Calculated properties

| compound | space group | case | method | remark | result |
|---|---|---|---|---|---|
| Si | - | C_Si-N_i complex, net spin 1 μB at charge 0 and 0 μB at charge -1 | DD-r²SCAN | such values missed their lab check | free-to-bound emission linewidth at 0 K (hole capture in charge state -1) 0.17 eV |
| GaN | - | Ca_Ga-V_Ga complex, net spin 0 μB at charge 0 and 1 μB at charge -1 | HSE06 | such values missed their lab check | free-to-bound emission linewidth at 0 K (hole capture in charge state -1) 0.48 eV |
| diamond (C) | - | B_C-H_i complex, net spin 1 μB at charge -1 and 0 μB at charge -2 | HISS | the pair isn't bound at some charges; such values missed their lab check | free-to-bound emission linewidth at 0 K (hole capture in charge state -2) 0.30 eV |
| 4H-SiC | No. 186 | N_C-O_C complex, on the hexagonal site of C and the quasi-cubic site of C, net spin 1 μB at charge 0 and 0 μB at charge -1, in a metastable form at charge -1 | DD-r²SCAN | one charge is never the lowest (negative U); such values missed their lab check | free-to-bound emission linewidth at 0 K (hole capture in charge state -1) 0.47 eV |
| monoclinic ZrO2 | P21/c | Pd on Zr's site, net spin 1 μB at charge -1 and 0 μB at charge -2, in a metastable form at charge -2 | r²SCAN | a lower electronic state was found; the host also self-traps holes; such values missed their lab check | free-to-bound emission linewidth at 0 K (hole capture in charge state -2) 0.50 eV |
| wurtzite AlN | P63mc | C on N's site next to a vacancy of Al, net spin 1 μB at charge -1 and 0 μB at charge -2 | HSE06 | one charge is never the lowest (negative U); such values missed their lab check | emission FWHM at 0 K for electron capture in charge state -1 0.53 eV; free-to-bound emission linewidth at 0 K (hole capture in charge state -2) 0.44 eV |